| Formula | Space group | Functional | Result |
|---|---|---|---|
| AuTa | P4/mmm | GGA-PBEsol | c13 182.6 GPa; c33 316.6 GPa; c44 131.9 GPa; Poisson's ratio (Voigt–Reuss–Hill average) 0.331; longitudinal wave velocity of the polycrystalline aggregate 4.232 km/s; polycrystalline transverse sound velocity 2.129 km/s |
| Nb2AsP | P-6m2 | GGA-PBEsol | c13 150.7 GPa; c33 386.3 GPa; c44 191.3 GPa; direction-averaged Drude plasma frequency 2.063 eV; bare in-plane plasma frequency ω_p,ab 1.695 eV; c-axis unscreened plasma energy 2.651 eV |
| YAlN2 | P4/mmm | GGA-PBEsol | c13 101.1 GPa; c33 365.0 GPa; c44 147.6 GPa; Poisson's ratio (Voigt–Reuss–Hill average) 0.199; longitudinal wave velocity of the polycrystalline aggregate 8.623 km/s; polycrystalline transverse sound velocity 5.284 km/s |
| HfTaGe2 | P4/mmm | GGA-PBEsol | c13 40.21 GPa; c33 361.6 GPa; c44 30.43 GPa; Poisson's ratio (Voigt–Reuss–Hill average) 0.312; longitudinal wave velocity of the polycrystalline aggregate 4.479 km/s; polycrystalline transverse sound velocity 2.341 km/s |